Relaxed structures from a DFT study of P on In's site near the interface of Al2O3 on In-terminated InP(001)

They can include metastable forms and reference structures, such as a clean host or a free molecule. Learned potentials proposed many of the starting structures, and made any amorphous part.

A periodic cell (Al58H2In55O98P49, charge -1, net moment 1 μB), relaxed in r2SCAN:
262
Lattice="11.8136 0 0 0 11.8136 0 0.3338 0.4991 31.6408" pbc="T T T"
In 6.445 5.724 0.005
In 0.497 0.155 0.072
In 8.979 3.068 0.149
O 7.869 10.865 0.108
In 2.749 3.321 0.228
In 11.504 6.299 0.166
In 6.047 0.062 0.423
In 8.905 9.239 0.891
In 2.919 9.105 0.996
P 4.5 4.777 1.542
P 7.391 1.802 1.694
P 10.269 4.665 1.697
P 1.525 1.735 1.822
P 1.339 7.429 1.839
P 7.289 7.507 1.757
P 10.622 10.798 1.843
P 4.529 10.663 2.034
In 5.872 3.298 3.142
In 8.941 0.323 3.193
In 11.801 3.216 3.193
In 3.039 6.089 3.217
In 8.821 6.116 3.25
In 11.832 9.131 3.306
In 2.949 0.347 3.394
In 5.952 9.011 3.369
P 4.512 1.806 4.738
P 10.341 1.789 4.738
P 1.516 4.648 4.687
P 7.351 4.667 4.733
P 10.331 7.608 4.705
P 7.478 10.594 4.678
P 4.39 7.604 4.775
P 1.518 10.576 4.789
In 5.97 0.249 6.172
In 11.802 0.26 6.202
In 2.973 3.21 6.223
In 8.864 3.23 6.219
In 5.904 6.144 6.235
In 11.853 6.155 6.172
In 8.896 9.11 6.209
In 2.962 9.107 6.277
P 1.474 1.735 7.668
P 7.422 1.723 7.676
P 4.427 4.682 7.71
P 10.36 4.707 7.668
P 1.464 7.628 7.71
P 7.39 7.65 7.668
P 4.466 10.61 7.664
P 10.36 10.575 7.697
In 2.945 0.247 9.139
In 8.885 0.247 9.171
In 5.954 3.213 9.151
In 11.825 3.222 9.163
In 2.934 6.144 9.19
In 8.882 6.187 9.153
In 5.906 9.114 9.16
In 11.809 9.1 9.223
P 4.465 1.712 10.557
P 10.351 1.748 10.636
P 7.399 4.728 10.625
P 4.426 7.625 10.618
P 7.395 10.579 10.614
P 1.466 4.673 10.677
P 10.349 7.589 10.696
P 1.462 10.63 10.66
In 5.898 0.241 12.073
In 3.07 3.218 12.052
In 8.846 3.215 12.094
In 5.911 6.189 12.148
In 2.888 9.044 12.086
In 8.851 9.111 12.117
In 11.786 0.289 12.181
In 11.81 6.097 12.242
P 7.296 1.812 13.494
P 4.43 10.503 13.465
P 1.632 1.759 13.571
P 4.405 4.738 13.589
P 1.408 7.671 13.643
P 7.392 7.657 13.617
P 10.243 10.65 13.584
P 10.242 4.625 13.74
In 8.811 0.451 15.001
In 5.914 9.181 15.036
In 3.055 11.981 14.975
P 1.383 3.304 15.119
In 5.878 3.267 15.061
In 2.633 5.907 15.117
In 11.576 9.057 15.078
In 8.846 6.225 15.192
P 11.155 3.735 15.605
P 4.637 1.5 16.444
P 10.378 1.851 16.424
P 4.484 7.544 16.411
P 1.321 10.685 16.373
P 7.253 10.844 16.458
P 7.374 4.631 16.635
P 10.448 7.505 16.72
In 2.824 9.01 17.509
In 8.802 9.176 17.499
In 2.931 2.901 17.587
In 6.269 6.51 17.91
In 8.834 2.989 18.092
In 1.875 5.501 18.137
In 6.043 0.387 18.423
O 1.468 7.58 18.355
O 7.292 8.137 18.588
In 1.124 11.67 18.71
O 1.563 1.871 18.869
O 7.769 1.404 19.142
O 4.444 3.26 19.158
O 2.732 10.308 19.196
H 9.528 3.988 19.319
O 8.604 10.248 19.387
O 3.433 5.951 19.664
O 4.348 0.665 19.774
Al 0.805 8.179 19.826
O 0.804 4.573 19.877
Al 7.133 9.298 19.913
O 5.628 10.207 19.851
Al 4.68 4.754 19.973
O 6.084 5.835 19.95
O 11.203 9.194 19.957
Al 1.135 2.867 20.245
Al 10.066 10.657 20.343
Al 4.014 10.825 20.315
O 11.629 11.628 20.305
Al 4.369 2.205 20.738
Al 7.95 1.413 20.941
O 11.765 7.022 20.883
O 11.416 2.446 21.005
O 2.228 8.29 20.967
O 6.236 2.161 21.149
Al 3.111 6.801 21.148
O 9.531 0.476 21.327
O 2.603 2.893 21.259
Al 0.452 5.45 21.348
O 7.151 8.238 21.395
Al 6.207 6.708 21.516
O 4.759 4.022 21.591
Al 10.83 8.399 21.637
O 8.508 3.058 21.711
O 9.503 9.663 21.734
Al 11.362 0.79 21.852
O 3.16 10.62 21.954
Al 10.241 3.242 22.103
Al 6.691 3.664 22.132
O 2.128 5.627 22.099
O 4.548 6.925 22.128
O 7.295 11.942 22.138
O 10.891 4.888 22.344
O 4.256 1.126 22.36
Al 2.11 9.243 22.506
O 1.23 0.89 22.585
Al 3.064 4.058 22.584
O 6.91 5.441 22.553
O 9.752 7.414 22.681
Al 8.363 8.616 22.739
O 0.3 9.126 22.674
Al 5.937 1.061 22.803
Al 8.924 11.499 23.007
Al 2.836 12.085 23.026
O 10.803 11.511 23.297
O 10.956 2.313 23.442
O 6.456 2.681 23.586
Al 10.21 6.002 23.607
O 2.814 8.091 23.71
O 1.582 3.736 23.758
O 4.117 4.747 23.872
O 8.458 10.01 23.93
Al 1.029 2.045 23.966
Al 3.768 6.559 23.963
Al 11.775 10.277 24.009
O 8.774 1.128 24.147
O 7.525 7.723 24.07
Al 7.204 6.017 24.245
O 1.793 10.37 24.214
O 8.901 5.2 24.442
O 6.108 0.434 24.589
O 2.767 1.24 24.556
O 11.668 6.36 24.571
Al 7.279 1.743 24.804
Al 1.136 5.107 24.86
O 5.244 6.838 24.877
Al 10.252 1.631 25.073
Al 2.37 8.97 25.191
Al 8.115 8.967 25.339
O 12.039 1.443 25.419
Al 5.004 4.579 25.388
O 6.747 4.781 25.428
O 2.566 5.968 25.374
O 10.967 9.579 25.411
O 6.313 9.58 25.622
O 9.4 7.614 25.775
Al 8.476 4.136 25.898
Al 11.32 7.776 25.857
O 10.165 3.322 25.97
Al 3.665 1.413 26.069
O 4.58 2.984 26.134
Al 5.37 8.165 26.055
Al 6.045 11.26 26.062
O 7.77 2.511 26.256
O 1.214 8.324 26.337
O 3.69 8.761 26.321
O 1.007 4.292 26.448
O 9.697 0.477 26.486
O 4.536 11.83 26.757
O 8.558 9.742 26.93
Al 10.236 10.534 26.884
Al 0.729 0.988 27.003
O 4.468 5.34 27.013
Al 2.59 5.101 27.137
Al 11.377 3.598 27.234
O 11.073 6.549 27.189
Al 9.306 6.657 27.247
O 6.547 7.466 27.247
O 12.039 11.185 27.235
O 2.366 1.458 27.318
O 8.633 5.056 27.44
O 6.905 12.1 27.413
Al 8.396 1.299 27.587
Al 2.568 8.109 27.712
Al 4.789 3.658 27.89
O 11.513 2.008 28.048
O 1.905 6.447 28.094
Al 5.534 6.338 28.259
Al 7.645 8.868 28.278
O 3.047 3.813 28.374
O 10.796 9.436 28.422
O 4.137 7.576 28.504
Al 5.36 12.185 28.534
O 4.864 2.091 28.627
O 6.145 4.636 28.632
Al 12.068 6.149 28.551
O 8.828 7.481 28.677
O 6.086 9.696 28.657
O 8.563 2.689 28.763
O 11.651 4.446 28.813
O 1.984 9.541 28.833
Al 0.39 10.383 28.77
Al 3.045 1.941 28.948
Al 7.872 4.266 28.906
O 9.191 12.133 29.035
O 3.666 11.963 29.346
Al 10.633 1.243 29.417
Al 5.145 8.564 29.569
Al 10.007 8.411 29.686
O 11.465 7.126 29.805
O 8.473 9.555 29.786
O 6.079 7.092 29.928
O 11.775 11.731 29.892
Al 3 10.515 29.964
Al 8.018 11.223 29.993
O 6.424 12.052 30.014
O 1.721 2.175 30.149
Al 0.548 3.513 30.173
O 8.109 4.851 30.609
O 10.895 2.502 30.726
O 4.139 9.377 30.711
H 4.269 3.001 30.877
O 1.265 4.763 31.191
O 10.369 8.447 31.439
O 2.083 10.845 31.42

A periodic cell (Al58H2In55O98P49, charge -1, net moment 1 μB), relaxed in r2SCAN:
262
Lattice="11.8136 0 0 0 11.8136 0 0.3338 0.4991 31.6408" pbc="T T T"
In 6.44 5.699 0.01
In 0.482 0.129 0.081
O 7.856 10.845 0.113
In 8.965 3.039 0.151
In 2.739 3.286 0.234
In 11.492 6.27 0.171
In 6.025 0.035 0.418
In 8.881 9.207 0.891
In 2.898 9.075 0.994
P 4.482 4.748 1.529
P 7.368 1.773 1.684
P 10.245 4.636 1.691
P 1.498 1.706 1.821
P 1.32 7.399 1.833
P 7.266 7.476 1.755
P 10.601 10.764 1.838
P 4.506 10.634 2.026
In 5.838 3.257 3.133
In 8.909 0.283 3.18
In 11.753 3.171 3.186
In 3.011 6.047 3.209
In 8.788 6.073 3.247
In 11.801 9.09 3.301
In 2.914 0.303 3.386
In 5.915 8.97 3.36
P 10.294 1.746 4.734
P 4.476 1.761 4.722
P 1.476 4.598 4.657
P 7.313 4.622 4.722
P 10.299 7.562 4.69
P 7.443 10.551 4.655
P 4.356 7.562 4.763
P 1.484 10.533 4.78
In 11.813 6.091 6.146
In 5.926 0.192 6.15
In 11.756 0.21 6.188
In 2.912 3.149 6.196
In 8.798 3.169 6.221
In 5.861 6.093 6.223
In 8.851 9.058 6.183
In 2.921 9.057 6.268
P 10.318 4.643 7.639
P 7.348 7.602 7.644
P 1.435 1.67 7.656
P 7.341 1.665 7.676
P 4.354 4.631 7.666
P 1.425 7.558 7.676
P 10.307 10.523 7.665
P 4.429 10.558 7.652
In 2.901 0.177 9.138
In 8.822 0.178 9.146
In 5.808 3.13 9.128
In 11.767 3.15 9.142
In 8.838 6.122 9.114
In 5.863 9.055 9.147
In 2.889 6.083 9.172
In 11.754 9.026 9.164
P 7.295 4.662 10.513
P 4.327 1.679 10.615
P 10.305 1.653 10.596
P 1.405 4.622 10.642
P 4.385 7.559 10.603
P 1.425 10.507 10.604
P 7.334 10.523 10.61
P 10.298 7.539 10.65
In 8.732 3.145 11.954
In 2.828 3.112 12.149
In 5.887 6.107 12.092
In 2.855 8.979 12.079
In 8.795 9.029 12.093
In 5.816 12 12.06
In 11.786 11.999 12.12
In 11.743 6.044 12.19
P 7.297 1.71 13.453
P 10.132 4.533 13.548
P 4.413 4.598 13.522
P 4.337 10.486 13.476
P 10.251 10.52 13.532
P 7.363 7.553 13.601
P 1.246 1.77 13.655
P 1.423 7.546 13.651
P 11.401 3.171 14.779
In 8.849 0.346 14.941
In 2.888 12.044 14.885
In 5.88 3.143 15.031
In 5.92 9.181 14.96
In 2.973 6.013 15.064
In 8.874 6.117 15.145
In 11.586 8.964 15.07
P 10.477 1.777 16.231
P 4.662 1.331 16.386
P 1.553 4.37 16.406
P 1.282 10.671 16.368
P 7.292 10.77 16.432
P 4.53 7.589 16.461
P 7.375 4.553 16.601
P 10.449 7.405 16.707
In 2.86 9.104 17.503
In 8.834 9.116 17.482
In 3.142 2.825 17.595
In 6.337 6.455 17.899
In 8.968 2.953 17.954
In 6.129 0.349 18.401
In 1.766 5.699 18.39
O 1.485 7.751 18.417
O 7.304 8.115 18.583
In 1.133 11.744 18.666
O 1.651 1.926 18.887
O 7.852 1.419 19.094
O 4.459 3.337 19.171
H 9.701 3.906 19.199
O 2.744 10.382 19.206
O 8.629 10.233 19.372
O 3.427 6.017 19.746
O 4.424 0.713 19.772
O 5.647 10.218 19.833
Al 0.874 8.322 19.913
Al 7.153 9.297 19.892
O 0.844 4.612 19.991
Al 4.685 4.818 20.013
O 6.097 5.872 19.961
O 11.207 9.231 19.997
Al 1.188 2.891 20.276
Al 10.079 10.688 20.333
Al 4.047 10.879 20.312
O 11.658 11.662 20.276
Al 4.435 2.251 20.743
Al 8.007 1.454 20.901
O 11.858 7.087 20.926
O 11.46 2.471 21.016
O 2.304 8.382 21.026
O 6.302 2.215 21.116
Al 3.15 6.88 21.237
O 9.573 0.504 21.309
O 2.654 2.929 21.283
Al 0.501 5.514 21.446
O 7.185 8.265 21.392
Al 6.25 6.737 21.532
O 4.8 4.052 21.607
O 8.567 3.097 21.689
Al 10.854 8.447 21.664
Al 11.399 0.805 21.835
O 9.518 9.72 21.756
O 3.21 10.69 21.978
Al 10.29 3.275 22.112
Al 6.759 3.693 22.125
O 7.338 11.972 22.1
O 2.181 5.687 22.18
O 4.606 6.956 22.172
O 4.321 1.196 22.351
O 10.915 4.93 22.375
O 1.264 0.924 22.577
Al 3.107 4.082 22.614
O 6.957 5.466 22.558
Al 2.156 9.322 22.572
O 9.777 7.451 22.687
Al 8.38 8.649 22.745
O 0.334 9.174 22.683
Al 6 1.089 22.785
Al 2.893 0.363 22.997
Al 8.96 11.506 22.985
O 10.84 11.54 23.291
O 10.989 2.346 23.455
O 6.52 2.699 23.57
Al 10.22 6.043 23.635
O 2.858 8.122 23.738
O 1.603 3.762 23.763
O 4.154 4.762 23.899
O 8.472 10.037 23.941
Al 1.042 2.069 23.969
Al 3.792 6.574 24.003
Al 11.799 10.308 24.031
O 8.81 1.136 24.132
O 7.547 7.742 24.067
O 1.811 10.377 24.249
Al 7.214 6.039 24.262
O 2.8 1.281 24.543
O 8.919 5.223 24.458
O 6.144 0.447 24.567
O 11.693 6.389 24.579
Al 7.319 1.75 24.796
Al 1.156 5.128 24.874
O 5.277 6.852 24.901
Al 10.277 1.638 25.073
Al 2.391 8.984 25.225
Al 8.133 8.984 25.343
O 12.065 1.436 25.417
Al 5.035 4.579 25.41
O 6.771 4.788 25.435
O 2.586 5.985 25.391
O 10.982 9.594 25.418
O 6.329 9.589 25.624
O 9.421 7.623 25.775
Al 8.499 4.142 25.902
Al 11.34 7.794 25.875
O 10.188 3.328 25.969
Al 6.063 11.275 26.043
Al 3.682 1.425 26.071
O 4.608 2.985 26.143
Al 5.389 8.181 26.081
O 7.795 2.515 26.252
O 1.23 8.332 26.36
O 3.709 8.768 26.351
O 9.713 0.482 26.484
O 1.026 4.298 26.453
O 4.55 11.833 26.736
O 8.572 9.746 26.937
Al 10.247 10.541 26.896
Al 0.745 0.988 27.008
O 4.486 5.339 27.023
Al 11.394 3.6 27.238
Al 2.609 5.101 27.153
O 11.09 6.551 27.192
Al 9.324 6.66 27.247
O 12.054 11.186 27.244
O 2.382 1.462 27.315
O 6.568 7.469 27.258
O 8.654 5.057 27.445
O 6.917 12.105 27.401
Al 8.409 1.298 27.585
Al 2.584 8.105 27.734
Al 4.806 3.654 27.903
O 11.524 2.006 28.046
O 1.919 6.444 28.107
Al 5.554 6.336 28.27
Al 7.659 8.866 28.284
O 3.066 3.811 28.383
O 10.809 9.431 28.425
O 4.154 7.567 28.518
Al 5.372 12.176 28.526
O 4.876 2.082 28.626
O 6.163 4.631 28.635
Al 12.08 6.147 28.558
O 8.843 7.479 28.676
O 6.095 9.692 28.658
O 8.579 2.685 28.76
O 11.66 4.444 28.816
O 1.996 9.535 28.841
Al 0.403 10.377 28.777
Al 7.89 4.263 28.908
Al 3.057 1.936 28.955
O 9.199 12.125 29.03
O 3.678 11.953 29.337
Al 10.64 1.238 29.414
Al 5.161 8.559 29.58
Al 10.018 8.404 29.691
O 11.481 7.128 29.808
O 8.485 9.552 29.787
O 6.099 7.089 29.933
O 11.776 11.724 29.893
Al 3.014 10.51 29.969
Al 8.027 11.218 29.997
O 6.434 12.046 30.005
O 1.721 2.165 30.14
Al 0.547 3.5 30.177
O 8.114 4.839 30.611
O 10.892 2.491 30.723
O 4.15 9.372 30.716
H 4.255 2.938 30.892
O 1.262 4.746 31.196
O 10.352 8.416 31.447
O 2.083 10.832 31.414

A periodic cell (Al58H2In55O98P49, charge +1, net moment 1 μB), relaxed in r2SCAN:
262
Lattice="11.8136 0 0 0 11.8136 0 0.3338 0.4991 31.6408" pbc="T T T"
In 6.443 5.714 0.002
In 0.497 0.149 0.064
In 8.973 3.056 0.147
O 7.874 10.863 0.109
In 2.742 3.31 0.223
In 11.503 6.285 0.165
In 6.044 0.049 0.418
In 8.901 9.229 0.886
In 2.913 9.092 0.989
P 4.497 4.763 1.543
P 7.386 1.787 1.696
P 10.263 4.652 1.698
P 1.518 1.724 1.825
P 1.337 7.415 1.842
P 7.287 7.495 1.762
P 10.621 10.786 1.845
P 4.526 10.647 2.031
In 5.866 3.28 3.136
In 8.935 0.309 3.184
In 11.784 3.199 3.186
In 3.038 6.077 3.211
In 8.817 6.099 3.246
In 11.829 9.114 3.299
In 2.946 0.329 3.381
In 5.944 8.994 3.362
P 4.508 1.785 4.74
P 1.505 4.633 4.681
P 7.347 4.646 4.738
P 10.33 7.589 4.71
P 7.47 10.58 4.678
P 10.327 1.774 4.751
P 4.386 7.59 4.785
P 1.516 10.56 4.791
In 5.965 0.229 6.163
In 11.794 0.239 6.186
In 2.949 3.183 6.195
In 8.842 3.208 6.226
In 5.904 6.125 6.223
In 11.852 6.135 6.162
In 8.893 9.096 6.188
In 2.961 9.098 6.273
P 1.471 1.703 7.672
P 7.399 1.697 7.707
P 4.402 4.657 7.686
P 10.363 4.68 7.675
P 1.457 7.618 7.717
P 7.391 7.637 7.664
P 4.466 10.596 7.686
P 10.353 10.557 7.697
In 2.938 0.226 9.141
In 5.872 3.17 9.13
In 11.806 3.169 9.148
In 8.896 6.182 9.122
In 5.92 9.098 9.15
In 8.884 0.217 9.17
In 2.941 6.128 9.155
In 11.802 9.092 9.209
P 7.359 4.712 10.534
P 4.4 1.699 10.632
P 1.455 4.657 10.647
P 4.431 7.6 10.614
P 7.399 10.554 10.643
P 10.355 1.698 10.668
P 10.339 7.595 10.714
P 1.452 10.612 10.685
In 8.762 3.199 11.979
In 5.889 0.213 12.075
In 2.982 3.237 12.083
In 5.968 6.181 12.08
In 2.907 9.033 12.054
In 11.793 0.251 12.228
In 11.805 6.067 12.18
In 8.869 9.119 12.155
P 7.329 1.757 13.486
P 4.513 4.66 13.531
P 4.442 10.456 13.483
P 10.194 4.541 13.619
P 1.447 7.606 13.632
P 7.416 7.616 13.641
P 1.575 1.77 13.694
P 10.293 10.598 13.698
In 3.042 6.121 14.944
In 8.955 0.567 15.05
In 5.988 9.198 15.042
In 3.037 11.907 14.968
In 5.887 3.146 15.057
In 8.776 6.031 15.117
In 11.677 8.977 15.125
P 10.388 2.981 15.213
P 0.617 2.484 15.577
P 1.705 4.332 16.309
P 4.699 1.331 16.425
P 1.313 10.66 16.432
P 4.545 7.568 16.482
P 7.42 10.788 16.47
P 7.342 4.535 16.665
P 10.416 7.305 16.674
In 2.805 8.959 17.557
In 8.882 9.086 17.605
In 3.146 2.735 17.706
In 8.863 2.739 17.826
In 0.406 5.755 17.996
In 6.285 6.44 17.986
O 1.342 7.624 18.351
In 6.097 12.093 18.455
O 7.288 8.116 18.605
H 10.148 3.464 18.75
O 1.554 1.911 18.835
In 1.166 11.675 18.777
O 7.804 1.362 19.114
O 4.49 3.291 19.155
O 2.748 10.287 19.215
O 8.614 10.231 19.402
O 3.456 5.99 19.626
O 4.32 0.69 19.745
O 0.659 4.626 19.809
O 5.651 10.249 19.828
Al 0.829 8.261 19.874
Al 7.139 9.291 19.939
Al 4.637 4.796 19.992
O 6.119 5.795 19.988
O 11.198 9.243 19.951
Al 1.103 2.917 20.208
Al 4.022 10.852 20.335
O 11.642 11.671 20.32
Al 10.07 10.697 20.375
Al 4.391 2.221 20.757
O 11.733 7.044 20.822
Al 7.968 1.428 20.931
O 11.413 2.483 20.994
O 2.24 8.305 20.977
O 6.255 2.167 21.111
Al 3.113 6.794 21.1
O 2.579 2.949 21.197
O 9.54 0.489 21.32
Al 0.432 5.486 21.353
O 7.134 8.242 21.405
Al 6.195 6.707 21.548
O 8.525 3.09 21.644
O 4.748 3.999 21.585
Al 10.812 8.415 21.642
O 9.49 9.671 21.733
Al 11.367 0.837 21.891
O 2.101 5.629 22.05
O 3.177 10.629 21.956
Al 10.243 3.266 22.11
Al 6.694 3.673 22.115
O 4.53 6.921 22.126
O 7.3 11.944 22.112
O 4.263 1.139 22.339
O 10.88 4.916 22.344
Al 2.124 9.25 22.529
O 1.25 0.915 22.578
Al 3.044 4.075 22.574
O 6.899 5.438 22.567
O 9.748 7.42 22.673
O 0.304 9.127 22.653
Al 5.948 1.054 22.804
Al 8.357 8.62 22.754
Al 8.924 11.502 23.016
Al 2.844 12.093 23.033
O 10.809 11.505 23.282
O 10.96 2.292 23.412
O 6.477 2.671 23.556
Al 10.195 6.022 23.634
O 1.576 3.748 23.744
O 2.819 8.096 23.718
O 4.109 4.753 23.858
O 8.456 10.014 23.933
Al 1.054 2.05 23.98
Al 3.772 6.567 23.972
Al 11.776 10.273 24.007
O 8.777 1.138 24.13
O 7.528 7.722 24.069
O 1.798 10.369 24.197
Al 7.178 6.021 24.265
O 8.887 5.199 24.441
O 6.114 0.43 24.574
O 2.778 1.25 24.552
O 11.671 6.37 24.567
Al 7.28 1.744 24.802
Al 1.135 5.115 24.867
O 5.26 6.838 24.869
Al 10.251 1.632 25.079
Al 2.375 8.975 25.201
Al 8.116 8.966 25.348
O 12.041 1.441 25.411
Al 4.992 4.569 25.385
O 6.735 4.763 25.425
O 2.57 5.972 25.368
O 10.968 9.578 25.403
O 6.316 9.576 25.615
O 9.405 7.607 25.766
Al 8.473 4.133 25.898
Al 11.325 7.781 25.867
O 10.171 3.325 25.952
Al 3.665 1.41 26.08
O 4.578 2.977 26.126
Al 5.375 8.164 26.064
Al 6.044 11.255 26.056
O 7.776 2.507 26.251
O 1.216 8.329 26.339
O 3.696 8.758 26.322
O 1.01 4.287 26.443
O 9.695 0.474 26.473
O 4.533 11.82 26.744
O 8.562 9.737 26.931
Al 10.237 10.533 26.89
Al 0.723 0.988 27.004
O 4.467 5.334 27.006
Al 2.593 5.096 27.145
Al 11.374 3.602 27.232
O 11.076 6.545 27.186
Al 9.309 6.653 27.246
O 6.557 7.456 27.24
O 12.036 11.183 27.23
O 2.362 1.455 27.317
O 8.637 5.051 27.437
O 6.903 12.098 27.401
Al 8.395 1.292 27.586
Al 2.573 8.106 27.719
Al 4.792 3.653 27.889
O 11.504 2.008 28.04
O 1.906 6.445 28.092
Al 5.54 6.332 28.258
Al 7.651 8.863 28.285
O 3.051 3.808 28.375
O 10.799 9.43 28.419
O 4.145 7.57 28.5
Al 5.362 12.176 28.532
O 4.864 2.081 28.615
O 6.148 4.63 28.626
Al 12.07 6.148 28.552
O 6.089 9.689 28.65
O 8.833 7.477 28.675
O 8.57 2.682 28.758
O 11.653 4.444 28.811
O 1.987 9.539 28.829
Al 0.392 10.38 28.768
Al 3.046 1.935 28.949
Al 7.875 4.259 28.905
O 9.193 12.121 29.022
O 3.668 11.959 29.343
Al 10.627 1.242 29.413
Al 5.149 8.559 29.569
Al 10.013 8.404 29.688
O 11.471 7.126 29.806
O 8.477 9.548 29.791
O 6.086 7.088 29.925
O 11.774 11.731 29.886
Al 3.002 10.511 29.962
Al 8.024 11.217 29.993
O 6.429 12.045 30.009
O 1.72 2.173 30.149
Al 0.544 3.51 30.173
O 8.106 4.841 30.61
O 10.891 2.498 30.725
O 4.141 9.372 30.708
H 4.269 2.989 30.88
O 1.259 4.757 31.195
O 10.364 8.431 31.445
O 2.082 10.839 31.417
